DFT results

compound  case  theory  remark  result
monoclinic HfO₂  tungsten dopant on a hafnium site (W(Hf)), charge -2, spin 1, about C1 symmetry, nucleus: O with 3 Hf at 2.06 to 2.13 Å, 2.8 Å from the atom with the most spin  r2SCAN on HSE06 geometries  this charge is never the stable one; in a test radical the isotropic part was over 25% off the all-electron value  isotropic ¹⁷O hyperfine coupling a -13.2 MHz; axial ¹⁷O hyperfine coupling b (A∥ = a + 2b) -1.34 MHz
H-occupied O vacancy in amorphous In-Ga oxide with In:Ga = 1:1  mean over sites  r2SCAN  a learned potential made the glass; not checked against measurements; the RPA puts such levels lower in energy; some of its traps are shallow in r2SCAN, and may ionise in a larger cell  transition level below conduction band (+1/-1) -0.91 eV; transition level below conduction band (+1/-1, after any downhill hop at each charge) -1.02 eV
H₂O on hydroxylated h-La₂O₃(0001) (10.0 OH/nm²)  coverage 0.83 per nm², intact  rev-vdW-DF2//r2SCAN+rVV10  not checked against measurements; one of several forms of this termination; the surface is metastable, as it has a lower form  adsorption energy (negative if bound) -0.85 eV
aqueous [In(C2H6O2)(H2O)5]³⁺  octahedral, singlet, ligand bound by 1 alcohol OH, protonated at alcohol O and coordinated alcohol O; ligand, in any protonation state: ethylene glycol  B3LYP-D4/C-PCM with no outer waters  -  O-H bond length of the most positive H 0.974 Å; zero-point energy 562.7 kJ/mol; coordination number of In 6
oxygen vacancy near the a-Al₂O₃/a-InGaZnO₄ interface  1.5 Å into the amorphous InGaZnO4 from interface 1, total charge +2, reaction: H in the O vacancy + H on a nearby anion → the vacancy + H2  HISS + transition-state theory with a kT/h prefactor  one path at one site in one model; not checked against measurements  log10 of the zero-point-corrected forward rate per second (at 125 °C) -4.1; log10 of the zero-point-corrected forward rate per second (at 400 °C) 3.1
outward transport of carbon atoms at the Mo₃Si (110) facet terminated by silicon  1.5 C atoms/nm², from its most stable site up to 2.15 Å deep to that on the surface  RPBE + harmonic transition-state theory on rescaled rev-vdW-DF2 geometries and vibrations  not checked against measurements  log10 of the rate constant in s⁻¹ (200 °C) 7.4; log10 of the rate constant in s⁻¹ (300 °C) 8.4; log10 of the rate constant in s⁻¹ (400 °C) 9.1
hydroxylated α-quartz SiO₂(0001) with 9.7 geminal silanols per nm², after adsorption of 1.4 HCl per nm²  removal of one surface atom as H2O(g), 1.44 nm² cell  RPBE//r2SCAN+rVV10  not checked against measurements; an upper bound  removal energy (at the easiest site found, with any ligands taken from the surface) 0.53 eV
β-Si3N4(0001) with 6.0 NH2 and 6.0 NH per nm²  reaction N-H* + MoF6 → N-MoF5* + HF (first ligand exchange), 1.50 nm² cell  rev-vdW-DF2//r2SCAN+rVV10  not checked against measurements  adsorption energy before reaction (negative if bound) -0.80 eV